| compound | system | theory | remark | result |
|---|---|---|---|---|
| rupture of the Si–N linkage upon HF2⁻ attack on Si(NH2)F2–NHSiH3 (a molecular model of silicon nitride) in aqueous media | plus 3 explicit H2O, etchant conc. 1 M, proceeding associatively | ωB97M-V/SMD//B3LYP-D4 | this method missed its lab check | reactant complex (RC) electronic energy relative to infinitely separated reactants -33.1 kJ mol⁻¹; electronic energy of TS1 (Si–F bond formation and H transfer) relative to the separated reactants -30.3 kJ mol⁻¹; electronic energy ΔE of the first intermediate (an adduct) with the separated reactants as zero -73.5 kJ mol⁻¹; ΔE(TS2, 2 H transfers) relative to separated reactants -43.2 kJ mol⁻¹; ΔE_elec of INT2 (adduct) vs. separated reactants -82.9 kJ mol⁻¹; ΔE_elec of the product complex vs. separated reactants -173.3 kJ mol⁻¹ |
| wet-etch step in which aqueous NH2O⁻ breaks the Si-O bond of the SiO2 cluster model Si(OH)F2-OSiH3 | plus 3 explicit H2O, etchant conc. 1 M, proceeding associatively | ωB97M-V/SMD//B3LYP-D4 | this method missed its lab check | reactant complex (RC) electronic energy relative to infinitely separated reactants -108.6 kJ mol⁻¹; electronic energy of the first transition state (Si–O bond formation with 2 hydrogen transfers) with respect to the isolated reactants -65.6 kJ mol⁻¹; electronic energy ΔE of the first intermediate (an adduct) with the separated reactants as zero -148.0 kJ mol⁻¹; second-transition-state electronic energy ΔE measured from the isolated reactants (Si–O bond making) -94.8 kJ mol⁻¹; ΔE_elec of INT2 (adduct) vs. separated reactants -113.3 kJ mol⁻¹; third-step (Si–O bond scission) transition-state electronic energy relative to the reactants at infinite separation -69.5 kJ mol⁻¹ |
| the aqueous cleavage of the B-F bond of [BF3-F]⁻ by water | 3 further explicit waters, in pure water, direct path with no adduct | ωB97M-V/SMD//B3LYP-D4 | this method missed its lab check | reactant complex (RC) electronic energy relative to infinitely separated reactants -25.5 kJ mol⁻¹; electronic energy of the transition state relative to the separated reactants (B-O forms and B-F breaks) 114.0 kJ/mol; ΔE_elec of the product complex vs. separated reactants 1.0 kJ mol⁻¹ |
| Si-C cleavage by HF(aq) in Si(OH)3-CH2SiH3 (cluster model for SiC or SiCO) | no further explicit waters, etchant at 1 mol/L, associative path | ωB97M-V/SMD//B3LYP-D4 | this method missed its lab check | reactant complex (RC) electronic energy relative to infinitely separated reactants -30.0 kJ mol⁻¹; electronic energy of TS1 (Si–F bond formation and H transfer) relative to the separated reactants 52.3 kJ mol⁻¹; adduct-intermediate electronic energy measured from the reactants at infinite separation 1.7 kJ mol⁻¹; electronic energy of the second transition state (Si–C bond breaking with hydrogen transfer) with respect to the isolated reactants 117.8 kJ mol⁻¹; ΔE_elec of the product complex vs. separated reactants -137.2 kJ mol⁻¹ |
| hydrolysis of the Si–N bond in the silicon nitride cluster model Si(NHSiH3)(NH2)2-NH2 by water in aqueous solution | neat H₂O, associative path, 3 added explicit H₂O | ωB97M-V/SMD//B3LYP-D4 | this method missed its lab check | reactant complex (RC) electronic energy relative to infinitely separated reactants -37.7 kJ mol⁻¹; electronic energy change from the separated reactants to the first transition state (forming the Si-O bond) 27.4 kJ mol⁻¹; electronic energy ΔE of the first intermediate (an adduct) with the separated reactants as zero -68.3 kJ mol⁻¹; electronic energy of TS2 (H transfer) relative to the separated reactants -41.1 kJ mol⁻¹; ΔE_elec of INT2 (adduct) vs. separated reactants -57.2 kJ mol⁻¹; electronic energy of TS3 (H transfer) relative to the separated reactants -48.4 kJ mol⁻¹ |
| H2O2-induced Ge–Si bond oxidation in aqueous medium for a cluster mimicking SiGe beneath a native oxide film (Ge(OSiH3)(SiH3)2-SiH3) | microsolvated by 3 additional H2O, c(etchant) = 1 mol/L, oxidation in multiple steps | ωB97M-V/SMD//B3LYP-D4 | this method missed its lab check | reactant complex (RC) electronic energy relative to infinitely separated reactants -33.5 kJ mol⁻¹; electronic energy of TS1 (Si–O bond formation and H transfer) relative to the separated reactants 24.3 kJ mol⁻¹; electronic energy of the first intermediate relative to the separated reactants (with the bond whole) 11.0 kJ/mol; electronic energy of the second intermediate relative to the separated reactants (with the bond broken and nothing in its place) 4.6 kJ/mol; electronic energy of the third transition state relative to the separated reactants (Ge-O forms, O-O breaks and 2 H transfers) 35.7 kJ/mol; ΔE_elec of the product complex vs. separated reactants -481.6 kJ mol⁻¹ |
| Ge-O bond breaking by acid hydrolysis (H3O⁺, aqueous) in the Ge(OH)F2-OGe(OH)3 cluster model of GeO2 | plus 3 explicit H2O, etchant conc. 1 M, proceeding associatively | ωB97M-V/SMD//B3LYP-D4 | this method missed its lab check; probably too high, as the hydronium must stay beside the bond | reactant complex (RC) electronic energy relative to infinitely separated reactants -47.7 kJ mol⁻¹; electronic energy change from the separated reactants to the first transition state (forming the Ge-O bond) -42.8 kJ mol⁻¹; electronic energy ΔE of the first intermediate (an adduct) with the separated reactants as zero -64.1 kJ mol⁻¹; second-transition-state electronic energy ΔE measured from the isolated reactants (Ge–O bond making) -37.3 kJ mol⁻¹; ΔE_elec of INT2 (adduct) vs. separated reactants -72.5 kJ mol⁻¹; electronic energy of TS3 (H transfer) relative to the separated reactants -59.6 kJ mol⁻¹ |
| the aqueous cleavage of the Ge-Ge bond of Ge(OH)3-GeH3 (a cluster model of germanium) by F⁻ | 3 further explicit waters, etchant at 1 mol/L, associative path | ωB97M-V/SMD//B3LYP-D4 | this method missed its lab check | reactant complex (RC) electronic energy relative to infinitely separated reactants -53.6 kJ mol⁻¹; electronic energy change from the separated reactants to the first transition state (forming the Ge-F bond) -46.1 kJ mol⁻¹; electronic energy ΔE of the first intermediate (an adduct) with the separated reactants as zero -43.3 kJ mol⁻¹; electronic energy of TS2 (Ge–Ge bond cleavage) relative to separated reactants 51.2 kJ mol⁻¹; ΔE_elec of INT2 (bond broken, new group on the center) vs. separated reactants 45.4 kJ mol⁻¹; electronic energy of TS3 (H transfer) relative to the separated reactants 70.0 kJ mol⁻¹ |
| aqueous-phase scission of the germanium–silicon bond in GeH2(SiH3)-SiH3 (a molecular model for SiGe) by H3PO4 | direct mechanism with no adduct intermediate, 3 additional explicit waters, etchant concentration 1 mol/L | ωB97M-V/SMD//B3LYP-D4 | this method missed its lab check | reactant complex (RC) electronic energy relative to infinitely separated reactants -28.2 kJ mol⁻¹; electronic energy of the transition state relative to the separated reactants (Ge-O forms, Ge-Si breaks and 3 H transfers) 133.0 kJ/mol; ΔE_elec of the product complex vs. separated reactants -35.4 kJ mol⁻¹ |
| aqueous reaction Si(NH2)3-NHSiH3 + HF + H3PO4 (Si–N cleavage, silicon nitride cluster model) | with 3 extra water molecules treated explicitly, 1 mol L⁻¹ preassembled etchant, via an associative pathway | ωB97M-V/SMD//B3LYP-D4 | this method missed its lab check | reactant complex (RC) electronic energy relative to infinitely separated reactants -88.6 kJ mol⁻¹; electronic energy ΔE of the first intermediate (an adduct) with the separated reactants as zero -176.3 kJ mol⁻¹; electronic energy of TS2 (H transfer) relative to the separated reactants -162.0 kJ mol⁻¹; ΔE_elec of INT2 (adduct) vs. separated reactants -164.9 kJ mol⁻¹; electronic energy of TS3 (Si–O bond formation) relative to separated reactants -140.2 kJ mol⁻¹; ΔE_elec of the adduct intermediate Int3 vs. separated reactants -181.7 kJ mol⁻¹ |
| aqueous cleavage of the Si-O bond of SiF2-O in the ring SiF2O(SiH2O)2 (a cluster model of strained SiO2) by water (helped by H3PO4) | plus 3 explicit H2O, etchant conc. 1 M, proceeding associatively | ωB97M-V/SMD//B3LYP-D4 | this method missed its lab check | reactant complex (RC) electronic energy relative to infinitely separated reactants -37.8 kJ mol⁻¹; electronic energy change from the separated reactants to the first transition state (forming the Si-O bond) -19.2 kJ mol⁻¹; electronic energy ΔE of the first intermediate (an adduct) with the separated reactants as zero -17.6 kJ mol⁻¹; electronic energy of TS2 (H transfer) relative to the separated reactants -12.8 kJ mol⁻¹; ΔE_elec of INT2 (adduct) vs. separated reactants -21.5 kJ mol⁻¹; electronic energy change from the separated reactants to the third transition state, in which the Si–O bond is cleaved and H is transferred -9.5 kJ mol⁻¹ |
| oxidation of the Si–H bond in the silicon cluster model SiH2(SiH3)–H by peracetic acid in water | microsolvated by 3 additional H2O, c(etchant) = 1 mol/L, oxidation in multiple steps | ωB97M-V/SMD//B3LYP-D4 | this method missed its lab check | reactant complex (RC) electronic energy relative to infinitely separated reactants -24.4 kJ mol⁻¹; electronic energy change from the separated reactants to the first transition state (forming the Si-O bond) 78.5 kJ mol⁻¹; adduct-intermediate electronic energy measured from the reactants at infinite separation 53.1 kJ mol⁻¹; electronic energy of the second transition state relative to the separated reactants (H-O forms, Si-H breaks, O-O breaks and H transfer) 103.9 kJ/mol; ΔE_elec of the product complex vs. separated reactants -454.2 kJ mol⁻¹ |